formula & system & functional & remark & C_Q (e²qQ/h) of ¹⁷O [MHz] \\
\hline
non-crystalline InGaZnO$_4$ formed by cooling at 270 kelvin per picosecond & O atom (bonded to 1 In, 1 Ga and 1 Zn; 3.77 Å from the defect) at an O vacancy holding one H (charge -1; as H on metal; the missing O was bonded to 2 In and 1 Zn; nearest metals In at 1.9 Å, In at 2.0 Å, In at 2.6 Å, Ga at 3.2 Å and Ga at 3.3 Å) & LAK on r2SCAN geometries & such values missed their lab check; a learned potential made the glass; metals trap two of the electrons, and in HSE06 such forms are almost never as stable as charge +1; includes a lasting rearrangement of the glass & 4.67 \\